Computed values

crystal  system  functional  remark  result
C54 TiSi2(001) with 3.8 O atoms per nm², deposited at random and annealed  mean of 2 samples, 157 Å² surface cell, with a the shortest axis and c the longest  PBEsol + Boltzmann transport  the same calculation in r2SCAN missed its lab check on pure metals; the bare face reconstructs in this cell  diffuseness 1 - p of electron scattering (share of drift momentum lost, 0 if specular) 0.747; added resistivity times thickness per surface of a thick film (averaged over current directions) 12.32 μΩ cm nm; added resistivity times thickness per surface of a thick film (current along [100]) 13.40 μΩ cm nm; added resistivity times thickness per surface of a thick film (current along [010]) 11.23 μΩ cm nm
non-crystalline SiO2 carrying 4.1 OH per nm² of surface  surface O atom (bonded to Si; accepting an H bond from N, accepting an H bond from O; 0.2 Å below the adsorbate-free surface's top heavy atom) beside reacted NMe3 (turned into C3H10N (with H from the slab, with no bond to the surface)), surface coverage 0.69 nm⁻²  r²SCAN on r²SCAN+rVV10 geometries  one small patch, and a learned potential made the glass; the surface is metastable, as it has a lower form; other products may be lower  Bader charge of O (ground state) -1.50 e; Bader charge of O (with the core hole, counting its charge) -0.83 e
2H-aluminum nitride  substitutional arsenic impurity at the aluminum site, charge -1, spin 1/2, about Cs symmetry, nucleus: Al with 4 N at 1.89 to 1.90 Å, 2.81 Å from the atom with the most spin, mean of 2 alike  PBEsol on HSE06 geometries  this charge is never the stable one  quadrupole coupling eQVzz/h of ²⁷Al -1.68 MHz; net spin on the atom (in its Voronoi cell) 0.042 electrons
the gas-phase reaction SeH(OEt) → Se + EtOH  -  r²SCAN-D4//PBE0-D3(BJ)  not checked against measurements; the products need a change of spin  activation enthalpy at 298 K (one step) 157.1 kJ/mol
low-density amorphous structure of InGaZnO4 at 5.24 grams per cubic centimetre  Zn atom (bonded to 4 O; 3.06 Å from the defect) at an O vacancy holding one H (charge -1; as H on metal; the missing O was bonded to 2 Ga and 1 Zn; nearest metals Ga at 1.8 Å, Ga at 1.9 Å, Zn at 2.4 Å, Zn at 3.1 Å and Zn at 3.3 Å)  r2SCAN meta-GGA  not checked against measurements; a learned potential made the glass; metals trap two of the electrons, and in HSE06 such forms are almost never as stable as charge +1; without the cell's charged background, about 0.2 eV higher per unit of positive charge; with the core hole its sign may differ  initial-state Zn 1s binding-energy shift (relative to its element's mean in the defect-free film) -0.02 eV; initial-state Zn 1s binding-energy shift (relative to the same atom without the defect) 0.24 eV
cleavage of an isolated Mo(C2H4)⁻ ion into Mo⁻ and neutral C2H4  -  ωB97M-V//ωB97X-D3(BJ)  not checked against measurements; a ground state's spin is unsure; spin-contaminated  dissociation energy at 0 K 0.65 eV
non-crystalline HfO2 with 6.7 surface OH groups per square nanometer  reaction [C2H3O2]* + Ru(EtCp)2 → EtCp* + [C2H3O2]Ru(EtCp)* (Ru(EtCp)2 = bis(ethylcyclopentadienyl)ruthenium) at a full inhibitor layer of acetic acid (bound by AcOH + OH* → C2H3O2* + H2O; 6.7 per nm²), less one molecule per cell,, supercell area of 1.19 nm²  ωB97M-V//r²SCAN+rVV10  not checked against measurements; from a constrained structure, not a true saddle; one patch of a glass that a learned potential made  transition-state energy (relative to the separated reactants) 3.98 eV; activation barrier (from the adsorbed state) 4.75 eV
the gas-phase dissociation Si(CH2Ph)F3⁻ → SiF3⁻ + CH2Ph  -  ωB97M-V//ωB97X-D3(BJ)  not checked against measurements; the ion is at best metastable  dissociation energy at 0 K 0.65 eV